Computed values

- the transition state of the gas-phase ligand exchange SiHI2CH2CH3 + Zn(C2H5)2 → SiI2(CH2CH3)2 + ZnH(C2H5), singlet path: ωB97X-D3(BJ) incipient Zn–H bond distance 1.73 Å, Mayer bond order (MBO) of the Zn–H bond being formed 0.40